DFT results

Task: estimate the r2SCAN result for a freestanding NW (wire axis ∥ [111], D = 0.44 nm) of iridium (Fm-3m) (7-atom repeat unit) (remark: magnetic here, unlike the bulk, perhaps spuriously).
Answer: mean bond-length relaxation (d_relaxed − d_ideal)/d_ideal from the ideal cut -4.4 % and greatest width of the nanowire between atomic centres 3.0 angstrom

Q: What does r2SCAN give for a freestanding NW (wire axis ∥ [001], D = 0.76 nm) of platinum silicide (Pnma) (18 atoms per unit cell, composition Pt9Si9) (remark: partly reconstructed from the ideal cut)?
A: The mean bond-length relaxation (d_relaxed − d_ideal)/d_ideal from the ideal cut is -1.5 % and the greatest width of the nanowire between atomic centres is 6.5 angstrom.